Computed values

crystal & symmetry & system & functional & formation energy [eV per atom] & lab value \\
\hline
sodium lithium silicide Na$_{2}$LiSi$_{3}$ & C2/c, monoclinic & - & r²SCAN & -0.09 & - \\
MgHf$_{3}$B$_{4}$C$_{2}$ & R$\bar{3}$m, rhombohedral & - & GGA-PBEsol & -0.70 & - \\
ordered Ba$_{0.125}$Sr$_{0.875}$AcGaTiO$_{6}$ & F$\bar{4}$3m, cubic & spin polarisation off & PBE0 & -3.06 & - \\
MoO$_{3}$·H$_{2}$O & P1, triclinic & - & r²SCAN+rVV10 & -1.64 & H2MoO4 (phase not stated): formation enthalpy = -250 kcal/mol, or -1.549 eV/atom (298 K) \\
barium rhenium oxide BaRe$_{2}$O$_{6}$ & Pbam, orthorhombic & - & r²SCAN & -2.10 & - \\
Na$_{7}$CN$_{2}$ & R$\bar{3}$m, rhombohedral & - & r²SCAN & -0.25 & - \\
YCrO$_{4}$F & C2/m, monoclinic & - & r²SCAN & -2.87 & - \\
MgSiBP$_{3}$ & Cc, monoclinic & - & r²SCAN & -0.37 & - \\
gadolinium silver titanium oxide GdAgTi$_{2}$O$_{6}$ & Cmc2$_{1}$, orthorhombic & - & r²SCAN & -2.96 & - \\
Ba2AuP & Fm-3m & - & r²SCAN & -1.06 & - \\
LiGaAlSiSb & R3m, rhombohedral & - & r²SCAN & -0.23 & - \\
sodium platinum hydride Na$_{2}$PtH$_{4}$ & I4/mmm, tetragonal & - & PBE0 & -0.46 & - \\